First-principles data

PET-OMat-S (machine-learned potential) gives Fe2Ni5Pd5 in Pmmm, orthorhombic (Pmmm chemical order, 33% hetero-pairs) a formation energy per atom of -0.04 eV per atom.

r²SCAN predicts that Ca3FeRuO8 in R3m, rhombohedral has a formation energy per atom of -2.08 eV per atom.